Computed values

PBEsol gives Zr$_{4}$Cd$_{2}$O (P$\bar{1}$) an atomic volume of 18.8 Å^3/atom. PBEsol gives the (10-10) surface of Fe2CoNi3 (P-3m1) (4.3 Å film) a N(E) within ~0.2 eV of E$_{F}$ of 1.297 states/eV per atom, a spin polarization P close to the Fermi level of -73.40 % and a largest local spin magnetic moment μ$_{spin}$ of 2.827 Bohr magnetons. r2SCAN gives the Fe$_\text{Al}^{×}$ defect in Y$_{2}$Fe$_{3}$Al (R$\bar{3}$m) (24-atom simulation cell) a N(E) within ~0.4 eV of E$_{F}$ of 0.990 states/eV per atom, a spin polarization P close to the Fermi level of -45.52 % and a largest local spin magnetic moment μ$_{spin}$ of 2.635 Bohr magnetons. optB88-vdW gives Se substituting for N in AgNCO (P21/m) (1 in 12) a calculated largest energy gap near the Fermi level of 2.196 eV and a calculated energy separation between the highest filled and lowest empty states of 0.276 eV. PBEsol gives Sc4Li3AgSe8 (I-4) an atomic volume of 20.6 Å^3/atom. OFR2 predicts that Sc$_{4}$AlInSe$_{2}$ (P2/m) (remark: doubtful: it includes the strain energy of another functional's geometry) has an enthalpy of mixing ΔH$_{mix}$ from the R$\bar{3}$m end members Sc$_{2}$InSe and Sc$_{2}$AlSe of 6.831 meV/atom. sX-LDA predicts that the (11-20) surface of Mg2Cd2S3Te (P3m1) (6.3 Å film) has an ionization potential (IP) of 6.07 eV. r2SCAN gives the Sr$_\text{Mg}^{×}$ defect (next to 8 Mg, 2 Sr and 2 Zn) in SrMg$_{4}$Zn (Pmma) (24-atom simulation cell) a N(E) within ~0.4 eV of E$_{F}$ of 0.467 states/eV per atom. HLE17 predicts that an ultrathin sheet of Al$_{2}$Se$_{3}$ (aluminum selenide) (P3m1) (1 layer thick) has a calculated band-gap energy of 2.30 eV. When bulk Al2Se3 (wurtzite, P63mc) is measured, the band gap is 3.1 eV (298 K). r2SCAN+rVV10 gives Zr$_{5}$RuCo$_{4}$(101) surface (P4/mmm) (d$_{slab}$ = 9.3 Å) a N(E) within ~0.2 eV of E$_{F}$ of 0.613 states/eV per atom, a spin polarization P close to the Fermi level of 23.89 % and a largest local spin magnetic moment μ$_{spin}$ of 1.526 Bohr magnetons. r2SCAN+rVV10 predicts that a sheet of GeO (Pmn21) (4 layers) has an ionization potential (IP) of 5.13 eV. SG4 predicts that NbPtB (Cmcm) has a N(E) within ~0.4 eV of E$_{F}$ of 0.408 states/eV per atom. HSE06 predicts that MnCo$_{3}$(11$\bar{2}$0) surface (P$\bar{6}$m2) (d$_{slab}$ = 4.9 Å) (remark: doubtful: the cells may differ in a second way, such as a distortion that only some of them made, so their differences needn't come from the stated change) has a net spin moment of 2.43 μ_B/atom. vdW-DF-cx predicts that TaSi$_{3}$C$_{4}$ (Amm2) has a N(E) within ~0.4 eV of E$_{F}$ of 0.271 states/eV per atom. HISS predicts that BiSb$_{3}$Te$_{6}$(010) surface (P2$_{1}$/m) (d$_{slab}$ = 4.3 Å) has an electron affinity (EA) of 3.90 eV. r2SCAN+D3(BJ)+SOC gives delta′-Ti2N (I41/amd) a N(E) within ~0.4 eV of E$_{F}$ of 0.454 states/eV per atom. LDA predicts that the Ge$_\text{i}^{×}$ defect in Ge$_{5}$Si$_{3}$C$_{6}$ (P1) (28-atom simulation cell) has a N(E) within ~0.4 eV of E$_{F}$ of 0.100 states/eV per atom. r2SCAN+rVV10 gives K$_{3}$NiO$_{2}$(100) surface (P4$_{2}$/mnm) (d$_{slab}$ = 6.0 Å) an ionization potential (IP) of 1.85 eV. r2SCAN gives TlCoBiCl6 (P312) a largest local spin magnetic moment μ$_{spin}$ of 2.649 Bohr magnetons. MS1 gives YAgS$_{2}$(001) surface (P$\bar{4}$2$_{1}$m) (d$_{slab}$ = 4.1 Å) (remark: doubtful: it includes the strain energy of another functional's geometry) a specific surface energy of 0.32 J/m². rVV10 predicts that an ultrathin sheet of SnGeSe$_{3}$ (P2$_{1}$/c) (1 layer thick) has a ΔE$_{f}$ of -0.20 eV per atom. BEEF-vdW predicts that Mg$_{2}$Pt$_{4}$Al$_{3}$Ga (Pmm2) has a N(E) within ~0.4 eV of E$_{F}$ of 0.400 states/eV per atom. r2SCAN+rVV10 gives the Mg$_\text{i}^{×}$ defect in Mg$_{2}$CdHgTe$_{4}$ (I$\bar{4}$) (32-atom simulation cell, with respect to the elemental phases) (remark: doubtful: it includes the strain energy of another functional's geometry) a defect formation enthalpy ΔH$_{f}$ of -0.56 eV. r2SCAN+rVV10 gives a neutral Pb vacancy (next to 1 S, 2 Se and 2 Te) in Pb6S4SeTe (Cm) (36-atom cell, from the pure elements) a defect formation enthalpy ΔH$_{f}$ of 2.17 eV. PBEsol predicts that ZrSbSe(100) surface (Immm) (d$_{slab}$ = 5.6 Å) has a work function of 3.57 eV. BEEF-vdW predicts that TiNbGe (P$\bar{6}$2m) has a N(E) within ~0.2 eV of E$_{F}$ of 0.777 states/eV per atom. LDA gives Hf$_{3}$TiSe$_{4}$Te$_{4}$ (P3m1) a N(E) within ~0.4 eV of E$_{F}$ of 0.374 states/eV per atom. r2SCAN predicts that Hg substituting for In in CaInCl3 (Cmcm) (1 in 6) has a net spin magnetic moment per cell of 1 Bohr magnetons and a largest local spin magnetic moment μ$_{spin}$ of 0.481 Bohr magnetons. PBEsol predicts that the (010) surface of Pb3Zn2S5 (C2/m) (4.1 Å film) has an electron affinity (EA) of 3.66 eV. r2SCAN+rVV10 gives a sheet of CoI3 (C2/m) (2 layers) an orientationally averaged effective hole mass (harmonic average) of 0.696 m_e. vdW-DF2 predicts that Nb substituting for Sc in ScPtGa (P-6m2) (1 in 12) (remark: doubtful: the cells may differ in a second way, such as a distortion that only some of them made, so their differences needn't come from the stated change) has a N(E) within ~0.4 eV of E$_{F}$ of 0.592 states/eV per atom. HSE06 gives Ti$_{5}$Si (R32) (remark: doubtful: it includes the strain energy of another functional's geometry) a ΔE$_{f}$ of -0.32 eV per atom.